According to PET-OMAD-S (machine-learned potential), YPt₂Sn (Fm-3m, cubic) has a volume of 19.0 Å³/atom.

According to DFT (PBEsol), perovskite KMgF3 (Pm-3m) (+0.8% biaxial strain in the (001) plane) (remark: without LO-TO splitting) has a maximum zone-center phonon frequency (no LO-TO splitting) of 485 1/cm. Experimentally, unstrained KMgF3 (cubic perovskite, Pm-3m) has a highest zone-centre phonon of 498 cm⁻¹ (highest of three infrared-active f1u modes, infrared absorption).

At the DFT (PBEsol) level, TaV (Pm-3m) shows a density of electronic states g(E) within roughly 0.2 eV on either side of the Fermi level of 1.691 states/eV per atom, an average Fermi velocity of 4.305 10⁵ m/s, a ħω_p (directional average) of 8.386 eV and a directionally averaged resistivity–mean free path product of 3.772 10⁻¹⁶ Ω m².

According to DFT (PBEsol), BeZnSeTe (P3m1, trigonal) (biaxially strained by -1.5% in the (0001) plane) has an elastic tensor component C33 of 146.4 GPa, an elastic tensor component C44 of 27.01 GPa, a total energy per atom referenced to zero strain of 5.203 meV atom⁻¹, a mean in-plane stress σ_∥ (positive = tensile) of -2.230 GPa, a Poisson's ratio from the Hill-averaged bulk and shear moduli of 0.286 and a longitudinal sound speed in the polycrystalline material of 4.632 km s⁻¹.